Calculated properties

Q: What does HSE06 give for P on Si's site next to a vacancy of Si in zinc-blende SiGe [F-43m] (an ordered alloy, charge 0, spin 1/2, about C1 symmetry, nucleus: Ge with 1 P at 2.44 Å and 2 Si at 2.48 to 2.49 Å, 3.48 Å from the atom with the most spin) (remark: the ground state is unsure)?
A: The net spin within the atom's Voronoi cell is 0.035 electrons, the PAW-sphere s spin population of the atom is 0.014 electrons, the integrated p spin density inside the atomic PAW sphere is 0.008 electrons and the d contribution to the site's PAW-sphere spin magnetisation is 0.002 electrons.

Q: What does transition-state theory on r2SCAN+rVV10 give for the reaction Ru(C6H6)(chd) → C12H13Ru* + H* (by C-H scission; Ru(C6H6)(chd) = (benzene)(1,3-cyclohexadiene)ruthenium) at a full inhibitor layer of butanethiol (bound by BuSH → C4H9S* + ½ H2; 5.7 per nm²) on bare Ru(0001) (1.57 nm² cell, gas at 10 Pa) (remark: not checked against measurements; a surface atom is drawn up, over an unknown barrier; from a constrained structure, not a true saddle; with estimated vibrations)?
A: The log10 of the attempt frequency for reaction from the adsorbed state in s⁻¹ at 250 °C is 12.9 and the base-10 logarithm of the unimolecular rate constant from the adsorbed state in s⁻¹ at 250 °C is -56.0.

Q: What does HSE06 (partly with r2SCAN force constants) + T-matrix and Boltzmann transport give for a Li-on-In substitution in IGZO (ZnInGaO4) [R3m] (ordered structure, charge state -2, phonon-carrier scattering neglected, defect concentration 1×10²⁰ cm⁻³, directionally averaged) (remark: the same calculation in r2SCAN missed its lab check on dopants that give free carriers; the defect's scattering is probably a little low; the real, disordered material conducts heat much less well; rough, as an atom is too loosely held to be harmonic)?
A: The phonon thermal conductivity kph at 300 K for a Casimir length of 20 nm is 4.84 W m⁻¹ K⁻¹, the phonon thermal conductivity kph at 300 K for a Casimir length of 100 nm is 8.08 W m⁻¹ K⁻¹ and the phonon thermal conductivity kph at 300 K for a Casimir length of 1000 nm is 13.4 W m⁻¹ K⁻¹.

Q: What does r2SCAN+rVV10 give for BF3 adsorbed on the clean Mo(110) surface (adsorbed as the whole molecule, 0.89 per square nanometre)?
A: The surface preparation energy (distortion to the adsorption geometry) is 0.08 eV, the adsorbate contribution to the deformation energy is 1.69 eV, the interaction energy of the deformed adsorbate and surface is -2.66 eV, the nonlocal dispersion contribution to the adsorption energy is -0.27 eV, the change in zero-point vibrational energy on adsorption is -0.02 eV and the highest harmonic vibrational frequency of the adsorbate is 1050 cm⁻¹.

Q: What does optB88-vdW//rev-vdW-DF2 give for the elementary step SiHCl2* + * → SiCl2* + H* on Cu(111) (remark: the same calculation in rev-vdW-DF2 missed its lab check)?
A: The activation barrier relative to the adsorbed reactant is 0.27 eV.

Task: estimate the r2SCAN-D4//ωB97X-D3(BJ) result for the gas-phase dissociation VO(OiPr) → V(OiPr) + O (remark: not checked against measurements).
Answer: bond dissociation energy D_0 6.47 eV

Q: What does HSE06 give for Ir on Si's site in alpha-quartz SiO2 [P3221] (in its lowest form at each charge) (remark: not checked against measurements)?
A: The minimum principal component of the elastic dipole tensor, charge state +1, Fermi level at the valence band maximum (positive for expansion) is -5.0 eV, the elastic dipole tensor, middle principal component, q = +1, EF at VBM, positive if the defect expands the lattice is 1.8 eV and the highest elastic dipole principal value for the defect with charge +1, Fermi level at the top of the valence band (expansion positive) is 2.9 eV.

Task: estimate the HSE06 on r2SCAN geometries result for an O atom (bonded to 1 In and 2 Zn; 3.24 Å from the defect) at an O vacancy holding one H (charge +1; as H on metal; the missing O was bonded to 1 Ga and 2 Zn; nearest metals Ga at 1.8 Å, Zn at 1.9 Å, Zn at 2.3 Å, Zn at 2.6 Å and Ga at 3.3 Å) in amorphous In-Ga-Zn-O (In:Ga:Zn = 1:3:6) (remark: such values missed their lab check; a learned potential made the glass).
Answer: ¹⁷O NMR quadrupolar coupling parameter C_Q 4.22 MHz